DFT results

## Al₂BaO₆Zr (I4̄2m, No. 121)
revTPSS results
average electron effective mass: 1.91 m_0

## tetragonal potassium hexafluoroantimonate(V) (P4₂/mcm, No. 132), at 2.5 GPa
revTPSS results
average electron effective mass: 0.95 m_0

## TaNb2PO10 (P4mm), on the lattice of TaNb2VO10
DFT (PBE) results
remark: doubtful: the gap is so narrow that the bands may be inverted
average electron effective mass: 0.38 m_0

## high quartz (silicon dioxide), uniaxial [11̄00] strain of +3%
DFT (PBE) results
average electron effective mass: 0.52 m_0
experimental value: SiO2 (amorphous): electron mass 0.5 m_e (film, tunnelling effective mass, thermally grown thin oxide, Fowler-Nordheim tunnelling)